Simulation summary

O vacancy near the interface of m-HfO2(001) on a-SiO2, 2.0 Å into the a-SiO2 from interface 1; r2SCAN (remark: one site in one model; a metastable level in HSE06; a nearby site is lower; a lower state of another sort isn't counted; the same calculation in HSE06 missed its lab check); CTL (+1/0) relative to the m-HfO2 VBM: 3.29 eV